According to r2SCAN, a Sb-for-Sn substitution in ζ-Cu10Sn3 (space group P63/m, #176) (1 in 6) has a lattice constant a of 7.303 Å, a lattice constant c of 7.851 Å, a mean distance from the doped site to its 13 nearest neighbours of 2.792 Å and a change in volume per atom of 0.548 %.
At the HSE06 level, K2HfH6 (space group P-62m) shows a lattice constant a of 6.342 Å and a lattice constant c of 3.268 Å.
At the PBEsol level, a Sn-for-Ga substitution (site 1 of 3) in La2Rh3PdGa4 (space group C222, #21) (1 in 12) (remark: doubtful: the k-mesh, or the interpolation on it, may be too coarse) shows a lattice constant a of 6.025 Å and a lattice constant b of 6.054 Å.
According to PBEsol, an Au-for-Fe substitution in FeRh6Pt (space group P4/mmm, #123) (1 in 4) has a lattice constant a of 5.361 Å, a lattice constant c of 3.795 Å, a mean distance from the doped site to its 12 nearest neighbours of 2.724 Å and a change in volume per atom of 1.180 %.
According to r2SCAN, Y3AlN (space group Pm-3m) has a lattice constant a of 4.768 Å, a density of 4.712 g/cm³, a mean distance to the nearest neighbour of 2.582 Å and a mean distance from Y to its 2 nearest neighbours of 2.384 Å.
At the r2SCAN level, P substituting for Te in TiTe (space group Pnma) (1 in 16) shows a lattice constant a of 6.736 Å, a lattice constant b of 3.764 Å, a lattice constant c of 6.708 Å, a mean distance from the doped site to its 6 nearest neighbours of 2.604 Å and a change in volume per atom of -1.408 %.
According to r2SCAN, an Y-for-Ba substitution in Ba2LaTaO6 (space group R-3, #148) (12.5% Y) has a lattice constant a of 6.136 Å, a lattice constant c of 14.69 Å, a mean distance from the doped site to its 3 nearest neighbours of 2.365 Å and a change in volume per atom of -1.409 %.
According to r2SCAN, Zn3S2Te (space group P3m1, #156) has a lattice constant a of 3.987 Å and a lattice constant c of 9.773 Å.
According to r2SCAN, a Sr-for-Ba substitution in BaMnCO3F2 (space group P63/m, #176) (1 in 6) has a lattice constant a of 4.899 Å, a lattice constant c of 9.756 Å, a mean distance from the doped site to its 12 nearest neighbours of 2.835 Å and a change in volume per atom of -1.433 %.
At the r2SCAN level, a Sb-for-Ge substitution in NbNiGe (space group I4/mmm, #139) (1 in 10) shows a lattice constant a of 3.659 Å, a lattice constant c of 13.00 Å, a mean distance from the doped site to its 9 nearest neighbours of 2.645 Å and a change in volume per atom of 1.790 %.
According to HSE06, NaBaScSi2O7 (space group P21/m, #11) has a lattice constant a of 6.847 Å, a lattice constant b of 5.631 Å, a lattice constant c of 8.833 Å and a β of the conventional cell of 109.4 °.
According to PBEsol, MgY2S3 (space group P-3m1, #164) has a lattice constant a of 3.782 Å, a lattice constant c of 9.460 Å, a density of 4.227 g/cm³, a mean distance to the nearest neighbour of 2.639 Å and a shortest distance between two atoms of 2.619 Å.
According to r2SCAN, In6NP4As (space group R3) has a lattice constant a of 7.066 Å, a lattice constant c of 20.05 Å, a density of 5.183 g/cm³, a mean distance to the nearest neighbour of 2.402 Å and a mean distance from In to its nearest neighbour of 2.322 Å.
At the r2SCAN level, Au substituting for Pt in PtTe5 (space group Cmmm) (1 in 6) shows a lattice constant a of 4.061 Å, a lattice constant b of 15.26 Å, a lattice constant c of 6.114 Å, a mean distance from the doped site to its 6 nearest neighbours of 2.960 Å and a change in volume per atom of -0.276 %.
At the r2SCAN level, FeCo7Ni2 (space group P3m1, #156) shows a lattice constant a of 2.476 Å and a lattice constant c of 20.28 Å.
According to r2SCAN, a Ge-for-As substitution in In6P4AsSb (space group P3m1, #156) (1 in 4) has a lattice constant a of 4.251 Å, a lattice constant c of 21.17 Å, a mean distance from the doped site to its 4 nearest neighbours of 2.567 Å and a change in volume per atom of -0.370 %.
According to r2SCAN, In substituting for Ga in TiRhPdGa (space group I-4m2) (1 in 8) has a lattice constant a of 4.002 Å, a lattice constant c of 7.271 Å, a mean distance from the doped site to its 12 nearest neighbours of 2.798 Å and a change in volume per atom of 1.276 %.
According to r2SCAN, a P-for-Si substitution (site 2 of 5) in Ge9Si5 (space group Cm, #8) (1 in 15) has a lattice constant a of 17.14 Å, a lattice constant b of 3.963 Å, a lattice constant c of 9.651 Å, a mean distance from the doped site to its 4 nearest neighbours of 2.414 Å and a change in volume per atom of -0.110 %.
According to r2SCAN, Ti2Ta2N3 (space group Fmmm) has a lattice constant a of 6.094 Å, a lattice constant b of 6.085 Å, a lattice constant c of 8.516 Å, a density of 10.51 g/cm³, a mean distance to the nearest neighbour of 2.126 Å and a mean distance from Ta to its 4 nearest neighbours of 2.141 Å.
According to PBEsol, a Pb-for-Sr substitution in Sr2CuO3 (space group Immm, #71) (1 in 10) has a lattice constant a of 3.492 Å, a lattice constant b of 3.914 Å, a lattice constant c of 12.51 Å, a mean distance from the doped site to its 7 nearest neighbours of 2.616 Å and a change in volume per atom of 0.451 %.
At the PBEsol level, B substituting for Te in rock-salt GaTe (space group Fm-3m) (12.5% B) shows a lattice constant a of 5.685 Å, a mean distance from the doped site to its 6 nearest neighbours of 2.365 Å and a change in volume per atom of -5.801 %.
At the r2SCAN level, a Pt-for-Ir substitution in IrGe4 (space group P3121, #152) (1 in 6) shows a lattice constant a of 6.240 Å, a lattice constant c of 7.816 Å, a mean distance from the doped site to its 8 nearest neighbours of 2.607 Å and a change in volume per atom of 0.374 %.
According to r2SCAN, a P-for-Si substitution (site 5 of 5) in Sn5Ge2Si5 (space group P3m1, #156) (1 in 15) has a lattice constant a of 4.207 Å, a lattice constant c of 20.70 Å, a mean distance from the doped site to its 4 nearest neighbours of 2.557 Å and a change in volume per atom of 0.031 %.
At the r2SCAN level, SiSn (space group I-4m2, #119) shows a lattice constant a of 4.235 Å and a lattice constant c of 30.19 Å.
At the r2SCAN level, V2Pt9Au (space group P4/mmm, #123) shows a lattice constant a of 3.912 Å and a lattice constant c of 11.84 Å.
According to r2SCAN, Cl substituting for Te (site 1 of 7) in Cd4Hg3Te7 (space group Cm) (1 in 21) has a lattice constant a of 8.072 Å, a lattice constant b of 4.671 Å, a lattice constant c of 26.57 Å and a change in volume per atom of 0.714 %.
At the r2SCAN level, Cu substituting for Si (site 1 of 3) in 6H-SiC (space group P63mc) (1 in 24) shows a lattice constant a of 3.082 Å, a lattice constant c of 15.15 Å, a mean distance from the doped site to its 4 nearest neighbours of 2.004 Å and a change in volume per atom of 0.564 %.
According to r2SCAN, HfIrNi (space group P21/m) has a lattice constant a of 4.186 Å, a lattice constant b of 4.989 Å, a lattice constant c of 4.942 Å, a density of 15.25 g/cm³, a mean distance to the nearest neighbour of 2.593 Å and a mean distance from Hf to its 15 nearest neighbours of 3.000 Å.
At the r2SCAN level, an I-for-Te substitution in KHgTlTe (space group F-43m, #216) (1 in 8) shows a lattice constant a of 8.197 Å, a mean distance from the doped site to its 8 nearest neighbours of 3.653 Å and a change in volume per atom of 0.838 %.
At the r2SCAN level, LaScFe2O6 (space group R3, #146) shows a lattice constant a of 5.420 Å and a lattice constant c of 13.88 Å.
According to r2SCAN, a Ga-for-Si substitution (site 3 of 3) in Si4GeSn3 (space group Pmm2, #25) (1 in 16) has a lattice constant a of 4.175 Å, a lattice constant b of 8.220 Å, a lattice constant c of 5.964 Å, a mean distance from the doped site to its 4 nearest neighbours of 2.522 Å and a change in volume per atom of 0.336 %.
According to r2SCAN, Y3Ni8Ag (space group R3m, #160) has a lattice constant a of 4.959 Å and a lattice constant c of 24.45 Å.